DFT results

P-doped a-Ti0.33(Si,Ge)0.67/Si0.5Ge0.5 contact sample 2 (dopant on Si site 1, plane 1, coordination: 2 Ge + 2 Si) by r2SCAN -> change in volume relative to the undoped structure -1.43 Å^3, energy left over after taking out the dopant atom 0.00038 eV, unrecovered volume change after removing the dopant (magnitude) 0.026 Å^3
sample 2 of the contact of amorphous Ti0.33Si0.67 on silicon with Si replaced by Al at plane 4, site 4 (4 Si neighbours) by r2SCAN -> change in volume relative to the undoped structure -0.425 Å^3, energy left over after taking out the dopant atom 0.00011 eV, unrecovered volume change after removing the dopant (magnitude) 0.41 Å^3
Si/amorphous Ti0.62Si0.38 interface (sample 2) with In in place of Si at site 3 of layer 2 (neighboring atoms: 1 Ti and 4 Si) by r2SCAN -> change in volume relative to the undoped structure 9.38 Å^3, energy left over after taking out the dopant atom 5e-05 eV, unrecovered volume change after removing the dopant (magnitude) 0.30 Å^3
Se-doped a-Ti0.50Si0.50/Si contact (sample 1, dopant on Si site 2 in the film, coordination 5 Ti + 3 Si) by r2SCAN -> change in volume relative to the undoped structure 6.66 Å^3, energy left over after taking out the dopant atom 0.00058 eV, unrecovered volume change after removing the dopant (magnitude) 0.20 Å^3